Computed values

formula  case  method  remark  result
isolated Ge⁰–Cd⁰ atom pair  lowest-energy electronic solution found, head-on encounter, energy as ECM  scalar-relativistic Hartree-Fock  not checked against measurements  distance of closest approach at 1 eV 2.176 Å; distance of closest approach at 3 eV 1.963 Å; distance of closest approach at 10 eV 1.675 Å; distance of closest approach at 30 eV 1.401 Å; distance of closest approach at 100 eV 1.124 Å; distance of closest approach at 300 eV 0.889 Å
an isolated pair of neutral Zr and Os atoms  lowest electronic state found, head-on collision, by centre-of-mass energy  scalar-relativistic MP2  not checked against measurements; less sure, as one determinant describes the pair poorly  distance of closest approach at 1000 eV 0.711 Å
isolated Zn⁰–Hg⁰ atom pair  lowest-energy electronic solution found, head-on encounter, energy as ECM  scalar-relativistic PBE0  not checked against measurements  distance of closest approach at 1 eV 2.253 Å; distance of closest approach at 3 eV 1.990 Å; distance of closest approach at 10 eV 1.698 Å; distance of closest approach at 30 eV 1.436 Å; distance of closest approach at 100 eV 1.156 Å; distance of closest approach at 300 eV 0.908 Å
an isolated pair of neutral Ge and Re atoms  lowest electronic state found, head-on collision, by centre-of-mass energy  scalar-relativistic CCSD(T)  not checked against measurements; lacks spin-orbit coupling, which matters here; less sure, as one determinant describes the pair poorly  distance of closest approach at 30 eV 1.396 Å